Task: estimate the r²SCAN+U, with Eu²⁺ and U = 5 eV result for EuLi₂SiO₄ (space group I4̄2m).
Answer: r2SCAN+U band gap including 4f electrons 3.22 eV